Computed values

hexagonal Nb4ZnAlC2 (niobium zinc aluminum carbide) (P-6m2, hexagonal), W atom occupying a Nb lattice site (site 1 of 2), 1 of 16 replaced; TM; density of states within about 0.4 eV of the Fermi level: 0.451 states/eV per atom